According to PBE+D3(BJ), a neutral P vacancy (next to 3 Al and 1 Ga) in GaAlP2 (space group R3m) (28-atom cell, from the pure elements) (remark: doubtful: it includes the strain energy of another functional's geometry) has a formation energy of 4.43 eV. According to MACE-MPA-0+D3(BJ) (machine-learned potential), the (100) face of tetragonal zirconium dioxide (space group P4$_2$/nmc, #137) (7.2-Å-thick slab) has a γ$_{surf}$ of 1.22 J/m2. In the lab, ZrO2 (tetragonal, P42/nmc) shows a mean surface energy of 0.9 J/m² (powder, nanostructure, surface enthalpy, nanocrystalline, area from XRD crystallite size, oxide melt solution calorimetry). At the PBE+D3 level, the (11-20) face of hexagonal Na$_6$SbBi (space group P-6m2, #187) (5.4-Å-thick slab) shows an E$_{vac}$ − E$_{VBM}$ of 2.53 eV. At the DFT (r2SCAN) level, the (100) face of beta-Ni$_2$ThP$_2$ (6.1-Å-thick slab) shows a calculated E$_{gap}$ of 0.00 eV. At the DFT (PBEsol) level, the (11-20) face of hexagonal AgCo (space group P-6m2, #187) (4.0-Å-thick slab) shows a mean NN distance of 2.433 angstrom, a slab thickness between the outermost nuclei of 2.882 angstrom and a minimum nearest-neighbour distance of 2.081 angstrom. According to PBE+D3(BJ), a neutral Nb-on-W antisite in NbWSe4 (space group P-6m2) (24-atom cell) has an average outward breathing displacement of the defect's nearest neighbours of 0.028 angstrom and a maximum displacement of a host atom from its unrelaxed position of 0.029 angstrom. At the MACE-MPA-0 (machine-learned potential) level, cubic RuZrBa$_2$O$_6$ (space group Fm-3m, #225) shows a Debye temperature derived from elastic moduli of 482.1 K. At the DFT (PBE) level, substitutional chromium on the manganese site (Cr$_{Mn}$) in tetragonal MnSc$_2$Se$_4$ (space group I4$_1$/amd, #141) (substitution level 1/4) shows a total magnetic moment per cell of 19 Bohr magnetons and a maximum site-projected spin moment of 4.222 Bohr magnetons. At the DFT (PBEsol) level, the (001) face of rock-salt indium(III) nitride (11.6-Å-thick slab) (remark: doubtful) shows a D(E) averaged from about 0.2 eV below to about 0.2 eV above E$_F$ of 0.072 states/eV per atom. At the DFT (PBEsol) level, In2PBr (space group Pmn21) (remark: doubtful) shows a mean clamped-ion dielectric constant of 12.92 and a n$_∞$ (orientational average) of 3.595. According to DFT (PBEsol), monoclinic MoTiN$_2$O$_2$ (space group C2/m, #12) has a minimum nearest-neighbour distance of 1.758 angstrom. According to PBE+D3(BJ), orthorhombic indium oxybromide (space group Pmmn, #59) has a volume per atom of 21.6 Å³ per atom.